Nd2Pd2O5 (P42/m): theory against experiment

Density
- calculated, HSE06 hybrid DFT: 8 g/cm³
- calculated, r2SCANh: 8 g/cm³
- lab: 8.074 g/cm³ (X-ray density, X-ray powder diffraction)